Computed values

amorphous InGaZnO4 (cooled at 3 K/ps), Ga atom (bonded to 4 O at 1.82 to 1.86 Å) (the highest in coupling of 3 such), defect-free, quenched sample 6
functional: r²SCAN with semicore states
remark: such values missed their lab check; a learned potential made the glass; the sign means little, as η is near 1
NQCC C_Q for Ga-71: 7.9 MHz

Y-substituted AlN (P63mc, Al-site dopant fraction 2.78%, dopant concentration 1.3×10²¹ cm⁻³), periodic array of neutral dopants, at the undoped r2SCAN lattice, no spin-orbit coupling
functional: HSE06 on r²SCAN geometries
remark: this method missed its lab check; other states lie between the host-like edges
computed change in the gap between the host-like VBM and CBM on doping: 0.006 eV

amorphous In-Ga-Zn-O (In:Ga:Zn = 1:2:1), O atom (bonded to 1 In and 2 Ga; 3.35 Å from the defect) at an O vacancy (charge 0; the missing O was bonded to 2 Ga and 2 Zn; nearest metals Ga at 1.3 Å, Zn at 1.8 Å, Zn at 2.0 Å, Ga at 2.4 Å and Ga at 3.2 Å)
functional: r²SCAN
remark: not checked against measurements; a learned potential made the glass; includes a lasting rearrangement of the glass; with the core hole its sign may differ
initial-state O 1s core-level shift (CLS) from the mean O binding energy in the defect-free film: -0.12 eV
initial-state O 1s core-level binding energy shift relative to the same atom in the defect-free structure: 0.06 eV

fluorinated α-Al2O3(0001), with 10.2 F per nm², ligand transfer F* + AlCl(CH3)2 → CH3* + AlFCl(CH3), which hands CH3 to a top Al atom (originally bonded to 2 O and 2 F; already with 1 CH3 in place of as many F), 1.37 nm² cell
functional: r²SCAN+rVV10
remark: not checked against measurements; the starting surface has a lower form
E_ads before reaction (negative = bound): -1.69 eV
E(adsorbed products) − E(separated reactants): -0.45 eV